Simulation summary

* Mo2C (Pbcn), B trapped at a vacancy of Mo, B next to 1 C and 4 Mo: r2SCAN B Bader charge -0.19 e, volume of the B atom's Bader basin 8.6 Å³
* 4H-CSi, defect pair of B substituting for Si and a C-on-Si antisite, 4H polytype, charge +1, on the Si site with 4 C at 1.88 to 1.89 Å, atom: B with 3 C at 1.63 Å, part of the defect: r2SCAN ground-state Bader charge of B 1.79 e
* monoclinic ZrO2(-111) hydroxylated to 4.5 bridged OH groups/nm², B atom (in BCl2; bonded to 2 Cl, and to 2 O of the surface) of the adsorbed product of the step O-H* + BCl3 → O-BCl2* + HCl, at a coverage of 0.75/nm²: r2SCAN on r2SCAN+rVV10 geometries (remark: the product may have lower forms) Bader charge on B in the ground state 2.21 e, q_Bader(B) with the core hole (hole charge included) 1.48 e, ΔN_Bader of the adsorbate (core-hole state minus ground state, overestimates charge transfer) 0.86
* clean C54 TiSi2(001) surface, B atom (bonded to 3 H, and to Si and 2 Ti of the surface) of intact adsorbed BH3, at a coverage of 0.64/nm²: r2SCAN on r2SCAN+rVV10 geometries (remark: the thin slab distorts; the surface is metastable, as it has a lower form; a bond of the surface opens) Bader charge on B in the ground state 0.88 e, q_Bader(B) with the core hole (hole charge included) -0.72 e, ΔN_Bader of the adsorbate (core-hole state minus ground state, overestimates charge transfer) 0.87
* bare (100) face of MgO, B atom (in B2H6; bonded to 4 H) of reacted B2H6 (rearranged), at a coverage of 0.71/nm²: r2SCAN on r2SCAN+rVV10 geometries (remark: other products may be lower) Bader charge on B in the ground state 1.79 e, q_Bader(B) with the core hole (hole charge included) -0.01 e, ΔN_Bader of the adsorbate (core-hole state minus ground state, overestimates charge transfer) 0.17